DFT results

* Zr2ThO6 in C2/m: SevenNet-0 (machine-learned potential) elastic-constant Debye temperature TD 385.7 K
* LaPtNi2Pd2 in Cmmm: MACE-MPA-0 (machine-learned potential) elastic-constant Debye temperature TD 295.9 K
* strontium chromate in Imma: CHGNet 0.3.0 (machine-learned potential) elastic-constant Debye temperature TD 219.5 K
* ordered Mg2Si0.5Ge0.5 in P4/mmm: GGA-PBEsol elastic-constant Debye temperature TD 487.5 K
* Ca3BaSb2O in I4mm: DFT-LDA elastic-constant Debye temperature TD 273.5 K
* Ru2Nb2CN in Imma: r²SCAN elastic-constant Debye temperature TD 609.0 K
* Ag2Ba4N in P21/m: GGA-PBEsol elastic-constant Debye temperature TD 109.0 K
* Cu3Co3Ti2 in Fmmm: MACE-MPA-0 (machine-learned potential) elastic-constant Debye temperature TD 453.4 K